Computed values

interstitial H in amorphous In2O3 (in cells of 150 atoms), N = 150 atoms, sample 3; DD-PBE0 + transition-state theory with r2SCAN prefactors (remark: a learned potential made the glass; the activation energy is too high, to judge by measurements on In-Ga-Zn oxides); log₁₀ Dq (cm² s⁻¹), q = +1, at 100 °C -17.6; log₁₀ Dq (cm² s⁻¹), q = +1, at 200 °C -14.4; log₁₀ Dq (cm² s⁻¹), q = +1, at 300 °C -12.4; log₁₀ Dq (cm² s⁻¹), q = +1, at 400 °C -11.0
interstitial H in a-InGaZnO4 at a reduced density of 4.75 g/cm³, N = 168 atoms, sample 5; HSE06 (relaxed in HSE06) + transition-state theory with r2SCAN prefactors (remark: a learned potential made the glass; the activation energy is too high, to judge by measurements); log₁₀ Dq (cm² s⁻¹), q = +1, at 100 °C -20.8; log₁₀ Dq (cm² s⁻¹), q = +1, at 200 °C -16.6; log₁₀ Dq (cm² s⁻¹), q = +1, at 300 °C -13.9; log₁₀ Dq (cm² s⁻¹), q = +1, at 400 °C -12.0